Simulation summary

[DFT (PBEsol)] SrAuO2 in C2/m, monoclinic: volume = 15.6 Å3/atom
[PET-OMat-S (machine-learned potential)] Pd2Co3Pt2Ni in I-4m2, tetragonal, +1.5% biaxial strain in the (100) plane, other dimensions held: energy relative to the unstrained structure = 6.829 meV atom⁻¹, ⟨σ_∥⟩ (tension positive) = 5.346 GPa
[r2SCAN meta-GGA] Sr2Pt6Si in C2/m: ΔE_f = -0.80 eV per atom
[B1WC] Cs3KRb2S6 in Imm2, orthorhombic: calculated bandgap = 2.96 eV